Computed values

Crystal	Space group	Method	Result	observed
monoclinic lithium diarsenate	C2/m, No. 12	PBE	calculated density 2.75 g/cc; atomization energy per atom 4.40 eV/atom	-
h-TiAl$_2$	-	r2SCAN	calculated density 3.59 g/cc; energy relative to the most stable decomposition products -16 meV atom⁻¹; atomization energy per atom 4.42 eV/atom; D(E$_F$) 0.36 per eV per atom	TiAl2 (I41/amd): density = 3.512 g/cm³ (X-ray density)
Cu2O(SO4)	C2/m	r2SCAN	calculated density 4.17 g/cc; energy relative to the most stable decomposition products 17 meV atom⁻¹; atomization energy per atom 4.21 eV/atom	density = 4.171 g/cm³ (dolerophanite, 298 K, X-ray density, X-ray diffraction)
quadruple perovskite CaCu$_3$Fe$_4$O$_{12}$	Im$\bar{3}$, No. 204	r2SCANh	calculated density 5.66 g/cc	-
tetragonal intermetallic ZrZnAl$_2$	P4/mmm, No. 123	r2SCAN	calculated density 5.23 g/cc; energy relative to the most stable decomposition products -17 meV atom⁻¹; atomization energy per atom 4.10 eV/atom; D(E$_F$) 0.23 per eV per atom	-
orthorhombic ordered Ba$_{0.5}$Ca$_{0.5}$Zn	Pmmn, No. 59	r2SCAN	calculated density 3.94 g/cc; energy relative to the most stable decomposition products 47 meV atom⁻¹; atomization energy per atom 1.96 eV/atom; D(E$_F$) 0.87 per eV per atom	-
orthorhombic gadolinium ruthenium germanide (Gd$_2$Ru$_3$Ge$_5$)	Ibam, No. 72	r2SCAN	calculated density 9.20 g/cc; energy relative to the most stable decomposition products -36 meV atom⁻¹; atomization energy per atom 5.29 eV/atom; D(E$_F$) 0.14 per eV per atom	-
cubic CsNaSiF$_6$	F$\bar{4}$3m, No. 216	r2SCAN+rVV10	calculated density 3.46 g/cc; energy relative to the most stable decomposition products 73 meV atom⁻¹; atomization energy per atom 4.69 eV/atom	-
CaNi4Sn	Cmmm	r2SCAN+rVV10	calculated density 7.29 g/cc; energy relative to the most stable decomposition products 41 meV atom⁻¹; atomization energy per atom 4.44 eV/atom; D(E$_F$) 0.62 per eV per atom	-
cubic intermetallic NdMg$_7$	Fm$\bar{3}$m, No. 225	PBE	calculated density 2.55 g/cc; energy relative to the most stable decomposition products 105 meV atom⁻¹; D(E$_F$) 0.62 per eV per atom	-
monoclinic Se$_4$S$_5$	C2, No. 5	r2SCAN+rVV10	calculated density 3.42 g/cc; energy relative to the most stable decomposition products 41 meV atom⁻¹; atomization energy per atom 2.87 eV/atom	-
orthorhombic RuPO$_4$	Cmcm, No. 63	r2SCAN	calculated density 4.96 g/cc; energy relative to the most stable decomposition products 35 meV atom⁻¹; atomization energy per atom 5.23 eV/atom	-
monoclinic thallium lanthanum fluoride (TlLaF$_6$)	C2, No. 5	PBEsol	calculated density 7.35 g/cc	-
rhombohedral manganese iridium fluoride (MnIrF$_6$)	R$\bar{3}$, No. 148	r2SCAN	calculated density 6.01 g/cc; D(E$_F$) 0.47 per eV per atom	-
orthorhombic potassium monoferrite	Ima2, No. 46	r2SCAN+U	calculated density 3.29 g/cc	-
orthorhombic barium aluminum silicide (BaAl$_2$Si$_4$)	Cmc2$_1$, No. 36	r2SCAN+D3	calculated density 3.31 g/cc; energy relative to the most stable decomposition products 40 meV atom⁻¹; D(E$_F$) 0.068 per eV per atom	-
trigonal bismuth tin bromide (BiSnBr$_2$)	P$\bar{3}$m1, No. 164	vdW-DF-cx	calculated density 5.87 g/cc; energy relative to the most stable decomposition products 60 meV atom⁻¹	-
tetragonal tungsten platinum antimonide (W$_2$Pt$_4$Sb)	P4/mmm, No. 123	r2SCAN	calculated density 17.44 g/cc; energy relative to the most stable decomposition products 116 meV atom⁻¹; atomization energy per atom 6.14 eV/atom; D(E$_F$) 0.48 per eV per atom	-
orthorhombic niobium iridium germanide (NbIrGe)	Pnma, No. 62	r2SCAN	calculated density 12.71 g/cc; atomization energy per atom 6.40 eV/atom; D(E$_F$) 0.20 per eV per atom	-
triclinic MgCrP$_2$O$_7$	P$\bar{1}$, No. 2	r2SCAN+U	calculated density 3.25 g/cc; energy relative to the most stable decomposition products 110 meV atom⁻¹	-
tetragonal calcium titanium nitride (CaTiN$_2$)	I$\bar{4}$2d, No. 122	PBE	calculated density 3.29 g/cc; atomization energy per atom 5.77 eV/atom	-
CaMnTeO6	P312	r2SCAN	calculated density 4.75 g/cc; energy relative to the most stable decomposition products -63 meV atom⁻¹; atomization energy per atom 4.78 eV/atom	-
cubic thorium iridium antimonide (ThIrSb)	F$\bar{4}$3m, No. 216	r2SCAN	calculated density 11.86 g/cc; energy relative to the most stable decomposition products -49 meV atom⁻¹; atomization energy per atom 6.26 eV/atom	-
monoclinic barium cobalt ruthenium oxide (Ba$_2$CoRuO$_6$)	C2/m, No. 12	r2SCAN	calculated density 6.63 g/cc; energy relative to the most stable decomposition products -17 meV atom⁻¹; atomization energy per atom 5.31 eV/atom	-
Cs2Ag3Se2Cl	R-3m	PBE	calculated density 4.20 g/cc; energy relative to the most stable decomposition products 32 meV atom⁻¹; atomization energy per atom 2.79 eV/atom	-
CsLuF4	Fmmm	r2SCAN	calculated density 6.01 g/cc; atomization energy per atom 5.32 eV/atom	-
Li2NiGa2	R-3m	r2SCAN	calculated density 5.43 g/cc; energy relative to the most stable decomposition products -18 meV atom⁻¹; atomization energy per atom 3.07 eV/atom; D(E$_F$) 0.28 per eV per atom	-
orthorhombic lithium europium chloride (LiEuCl$_3$)	Cmcm, No. 63	r2SCAN+rVV10	calculated density 4.09 g/cc; energy relative to the most stable decomposition products 9 meV atom⁻¹; atomization energy per atom 4.13 eV/atom	-
tetragonal intermetallic KLiIn	I$\bar{4}$2m, No. 121	r2SCAN	calculated density 2.87 g/cc; energy relative to the most stable decomposition products 55 meV atom⁻¹; atomization energy per atom 1.82 eV/atom	-
trigonal sodium iron oxide (Na$_2$Fe$_3$O$_5$)	P$\bar{3}$m1, No. 164	PBE+U	calculated density 4.32 g/cc; D(E$_F$) 0.18 per eV per atom	-
orthorhombic intermetallic Sc$_6$Ir$_2$Al	Immm, No. 71	r2SCAN	calculated density 6.02 g/cc; energy relative to the most stable decomposition products 54 meV atom⁻¹; atomization energy per atom 5.34 eV/atom; D(E$_F$) 0.94 per eV per atom	-
monoclinic cesium chloride (Cs$_5$Cl$_4$)	C2/m, No. 12	PBE	calculated density 2.93 g/cc; energy relative to the most stable decomposition products 37 meV atom⁻¹; atomization energy per atom 2.78 eV/atom; D(E$_F$) 0.18 per eV per atom	-